Computed values

1. scheelite-type silver(I) perrhenate(001) slab, 11.3 Å film: BLYP IP 6.96 eV